Computed values

DFT (r2SCAN) predicts that Mn5Ir in Amm2 has a volume of 11.1 Å³ per atom.
DFT (PBEsol) predicts that TaRuFeAl in F-43m has a volume of 13.5 Å³ per atom.
DFT (PBEsol) predicts that Sc4RhCu2Al in R-3m has a volume of 17.2 Å³ per atom.
DFT (PBEsol) gives Al5As3Se3 in Pmm2 a volume of 23.9 Å³ per atom.